Simulation summary

Al<sub>2</sub>As<sub>5</sub>B<sub>2</sub>Ga in No. 160, substitutional lead on the gallium site, 1/4 substitution | AM05 | calculated gap between filled and empty levels 0.000 eV